DFT results

formula, symmetry, theory, remark, energy relative to the composition-weighted average of Ca2Al2O5 and Ca2Co2O5 in their Ima2 forms [meV/atom]
Ca4AlCo3O10 (calcium aluminum cobalt oxide), Cm, PBEsol, doubtful, 8.995